Computed values

Calculations on an O atom (neighbours Zn at 1.89 Å (which has 3 O), In at 2.10 Å (4 O), In at 2.13 Å (5 O); 2.67 Å from the defect) at an O vacancy holding two H (charge +1; as H2; the missing O was bonded to 2 In, 1 Ga and 1 Zn; nearest metals Zn at 2.2 Å, Ga at 2.3 Å, In at 2.6 Å, In at 2.6 Å and Ga at 3.2 Å) in amorphous InGaZnO4 of low density (4.75 g/cm³) with DFT (r2SCAN) (remark: not checked against measurements; a learned potential made the glass; this form is never the stable one in HSE06) yield a ¹⁷O a$_{iso}$ of -63.4 MHz, a ¹⁷O HFC tensor principal value of least magnitude of -51.8 MHz, a ¹⁷O hyperfine principal value (intermediate in magnitude) of -52.2 MHz and a ¹⁷O hyperfine principal value (largest in magnitude) of -86.3 MHz.